ordered Hf₀.₅Zr₀.₅O₂ in Pc, tungsten atom occupying a hafnium lattice site complexed with a nitrogen atom occupying an oxygen lattice site, polar orthorhombic phase, Hf and Zr in alternate (001) planes, charge +3, on the O site with 2 Hf at 2.04 to 2.13 Å and 1 Zr at 2.17 Å, atom: N with 1 O at 1.47 Å, 1 W at 1.86 Å and 1 Zr at 2.31 Å, part of the defect by r2SCAN ΔSCF (remark: such values missed their lab check) → ΔEB(N 1s) relative to N_O (q = -1) 4.08 eV, initial-state contribution to the N 1s core-level shift relative to substitutional N on the O site in charge state -1 4.09 eV, core-hole screening contribution to the N 1s binding-energy shift with respect to substitutional N_O with charge -1 -0.01 eV
inward diffusion of H at the Mo/Si-terminated tetragonal MoSi₂(110) surface, 1.9 H atoms/nm², from its most stable site on the surface to that up to 2.15 Å deep, no tunneling by BEEF-vdW + harmonic transition-state theory on rescaled rev-vdW-DF2 geometries and vibrations (remark: not checked against measurements) → base-10 logarithm of the rate constant in s⁻¹ at 200 °C -2.6, base-10 logarithm of the rate constant in s⁻¹ at 300 °C 0.1, base-10 logarithm of the rate constant in s⁻¹ at 400 °C 1.9
amorphous SiO2 with one OH group to six Si (modelled as Si36O75H6), one Cl2 molecule, at one cell's lowest site, centred 3.23 Å from the nearest atom of the undisturbed glass, closest contact Cl to H 2.95 Å, at rest by r2SCAN+rVV10 (remark: the glass is a bond-switching model) → overall charge on the molecule by Bader partitioning 0.01 e, molecular bond length 1.985 Å, displacement of the most displaced atom of the amorphous host 0.10 Å, glass strain energy 0.01 eV
2H-molybdenum(IV) telluride, interstitial iron atom by r2SCAN+rVV10 with HSE06 band edges (remark: a lower state may be missing; less sure for a partly filled d or f shell; a charge may not be stable) → (0/1-) acceptor level above the valence band 1.16 eV, (0/1-) acceptor level below the conduction band 0.03 eV
α-dibismuth tritelluride, interstitial lithium atom by r2SCAN+rVV10 with HSE06 band edges (remark: a lower state may be missing; this method missed its lab check) → maximum stable charge state, q_max 1 e, lower end of the stable charge-state range 0.00 e
gaseous CoF(iPr-amd)⁺, quintet, cation of: (N,N'-diisopropylacetamidinato)fluorocobalt by B2GP-PLYP-D3(BJ)//ωB97X-D3(BJ) (remark: the triplet is spin-contaminated, so the true gap may differ much; a ground state's spin is unsure) → triplet–quintet electronic energy gap, E(triplet) − E(quintet) 0.06 eV
near-interface Si dangling bond with two Si and one Ge back-bonds in the HfO₂/SiO₂/Si-strained Si₀.₅Ge₀.₅(001) stack, 0.5 Å into the Si0.5Ge0.5 from interface 1, the upper (001) face of Si0.5Ge0.5 against SiO2, total charge +1, reaction: Si-H → bare Si + H in a nearby bond by HISS + transition-state theory with a kT/h prefactor (remark: one path at one site in one model; the products have a lower arrangement; a carrier stays in the bands, so the reacting atoms have another charge; the same calculation in HSE06 missed its lab check) → log10 of the backward rate constant in s⁻¹, including ZPE correction, at 125 °C 4.5, log10 of the backward rate constant in s⁻¹, including ZPE correction, at 400 °C 8.1
amorphous In-Ga-Zn-O (In:Ga:Zn = 3:1:1), In atom (bonded to 5 O; 3.62 Å from the defect) at an O vacancy holding one H (charge +1; as H on metal; the missing O was bonded to 3 In; nearest metals In at 2.0 Å, In at 2.1 Å, In at 2.3 Å, Zn at 2.8 Å and Ga at 3.3 Å) by HSE06 on r2SCAN geometries (remark: such values missed their lab check, which had only other elements; a learned potential made the glass; includes a lasting rearrangement of the glass) → ¹¹⁵In NMR quadrupolar coupling parameter C_Q -210 MHz